DFT results

[PET-MAD-S 1.6+D3(BJ) (machine-learned potential)] Ruddlesden–Popper Sr4Ti3O10, +4.5% shear strain between [110] and [001]: energy relative to the unstrained cell = 6.905 meV/atom, shear stress = 3.912 GPa
[DFT (r2SCAN)] Ga4AlSb5 (space group #8), -0.8% biaxial strain in the (11-20) plane: energy relative to the unstrained cell = 1.464 meV/atom, mean in-plane stress, positive in tension = -0.953 GPa
[DFT (r2SCAN)] NaB6C (space group #38), +3% biaxial strain in the (001) plane: energy relative to the unstrained cell = 19.82 meV/atom, mean in-plane stress, positive in tension = 12.59 GPa
[PET-OMAD-S (machine-learned potential)] Hg4SrAs2 (space group #166), -1.6% uniaxial strain along [11-20]: energy relative to the unstrained cell = -0.464 meV/atom, uniaxial stress, positive in tension = 0.398 GPa
[rigid-ion Morse (force field)] CaSc2O4 (space group Pnma), +3% uniaxial strain along [010]: energy relative to the unstrained cell = 8.857 meV/atom, uniaxial stress, positive in tension = 7.884 GPa
[PET-OMAD-S (machine-learned potential)] PdAg2Cu3Sn6 (space group #156), +2% uniaxial strain along [0001], other dimensions held: energy relative to the unstrained cell = 3.171 meV/atom, uniaxial stress, positive in tension = 2.469 GPa
[DFT (PBEsol)] Sn4GeTe5 (space group #79), +1% biaxial strain in the (001) plane: energy relative to the unstrained cell = 2.296 meV/atom, mean in-plane stress, positive in tension = 1.330 GPa
[MACE-MPA-0 (machine-learned potential)] Pu2O2S (space group P-3m1), +2.4% uniaxial strain along [0001]: energy relative to the unstrained cell = 4.620 meV/atom, uniaxial stress, positive in tension = 3.606 GPa
[PET-MAD-S 1.6+D3(BJ) (machine-learned potential)] Zr2PtS6 (space group #162), +2% biaxial strain in the (0001) plane: energy relative to the unstrained cell = 6.970 meV/atom, mean in-plane stress, positive in tension = 2.527 GPa
[MACE-MPA-0 (machine-learned potential)] Ni6SiGe (space group #166), +1.5% uniaxial strain along [0001], other dimensions held: energy relative to the unstrained cell = 2.581 meV/atom, uniaxial stress, positive in tension = 4.859 GPa
[PET-OMAD-S (machine-learned potential)] ZnRhSi2 (space group P4/nmm), +1.5% uniaxial strain along [010]: energy relative to the unstrained cell = 0.036 meV/atom, uniaxial stress, positive in tension = 0.078 GPa
[DFT (r2SCAN)] wolframite-type MgWO4 (space group P2/c), +1% biaxial strain in the (001) plane: energy relative to the unstrained cell = 1.565 meV/atom, mean in-plane stress, positive in tension = 2.595 GPa
[PET-OMat-S (machine-learned potential)] defect chalcopyrite HgGa2Se4, +3% uniaxial strain along [001], other dimensions held: energy relative to the unstrained cell = 3.630 meV/atom, uniaxial stress, positive in tension = 1.407 GPa
[DFT (r2SCAN)] rock-salt YN, -0.75% uniaxial strain along [001]: energy relative to the unstrained cell = 0.795 meV/atom, uniaxial stress, positive in tension = -2.354 GPa
[r2SCAN+rVV10] SnGeSSe (space group #11), +1% biaxial strain in the (001) plane: energy relative to the unstrained cell = 1.109 meV/atom, mean in-plane stress, positive in tension = 0.822 GPa
[DFT-LDA] HgMg2S2Te (space group P3m1), +0.5% uniaxial strain along [0001]: energy relative to the unstrained cell = 0.113 meV/atom, uniaxial stress, positive in tension = 0.275 GPa
[DFT (PBEsol)] InScZnO4 (space group #160), +1% biaxial strain in the (0001) plane: energy relative to the unstrained cell = 2.128 meV/atom, mean in-plane stress, positive in tension = 3.120 GPa
[PET-OMAD-S+D3(BJ) (machine-learned potential)] Hg3SeTe2 (space group I-4m2), +2.4% shear strain between [100] and [001]: energy relative to the unstrained cell = 0.995 meV/atom, shear stress = 0.420 GPa
[DFT (r2SCAN)] TiHf2NbO8 (space group #8), -1.2% uniaxial strain along [001]: energy relative to the unstrained cell = 1.567 meV/atom, uniaxial stress, positive in tension = -2.913 GPa
[rev-vdW-DF2] Hf4ZrTiS2Se10 (space group #1), +3% biaxial strain in the (001) plane, other dimensions held: energy relative to the unstrained cell = 11.08 meV/atom, mean in-plane stress, positive in tension = 2.352 GPa
[PET-MAD-S 1.6 (machine-learned potential)] WRuIr2O8 (space group Cmm2), +3% uniaxial strain along [100]: energy relative to the unstrained cell = 11.58 meV/atom, uniaxial stress, positive in tension = 10.74 GPa
[PET-OMAD-S (machine-learned potential)] Ag2Te3 (space group #43), +1.8% shear strain between [001] and [100]: energy relative to the unstrained cell = 0.451 meV/atom, shear stress = 0.279 GPa
[DFT (PBEsol)] Sr4Li3AgTe4F4 (space group #121), -3% uniaxial strain along [110], other dimensions held: energy relative to the unstrained cell = 5.731 meV/atom, uniaxial stress, positive in tension = -2.911 GPa
[SevenNet-0 (machine-learned potential)] FeCuGa2 (space group P4/mmm), +1.2% uniaxial strain along [001]: energy relative to the unstrained cell = 0.254 meV/atom, uniaxial stress, positive in tension = 0.533 GPa
[DFT (PBEsol)] AuCoO2 (space group P63/mmc), -2.25% uniaxial strain along [0001]: energy relative to the unstrained cell = 5.465 meV/atom, uniaxial stress, positive in tension = -7.351 GPa
[PET-OMAD-S (machine-learned potential)] BeMg3S2Se2 (space group #160), -2.25% biaxial strain in the (10-10) plane: energy relative to the unstrained cell = 5.856 meV/atom, mean in-plane stress, positive in tension = -1.845 GPa
[MEAM (force field)] FePt5 (space group #12), -1% biaxial strain in the (100) plane: energy relative to the unstrained cell = 2.356 meV/atom, mean in-plane stress, positive in tension = -2.664 GPa
[PET-MAD-S 1.6 (machine-learned potential)] HgZnSe2 (space group #8), +1.5% uniaxial strain along [11-20]: energy relative to the unstrained cell = 0.858 meV/atom, uniaxial stress, positive in tension = 0.709 GPa
[PET-OMat-S (machine-learned potential)] Si2GeSn (space group #10), +0.5% biaxial strain in the (010) plane: energy relative to the unstrained cell = 0.525 meV/atom, mean in-plane stress, positive in tension = 0.652 GPa
[MACE-MPA-0 (machine-learned potential)] 4H-GeC (space group P63mc), -3% uniaxial strain along [0001]: energy relative to the unstrained cell = 12.52 meV/atom, uniaxial stress, positive in tension = -10.92 GPa
[DFT (PBEsol)] Ba2HfO4 (space group I4/mmm), +1% biaxial strain in the (110) plane: energy relative to the unstrained cell = 2.016 meV/atom, mean in-plane stress, positive in tension = 2.151 GPa
[hybrid DFT (HSE06)] AgCu2In5 (space group #8), -2.4% biaxial strain in the (001) plane, other dimensions held: energy relative to the unstrained cell = 11.01 meV/atom, mean in-plane stress, positive in tension = -3.746 GPa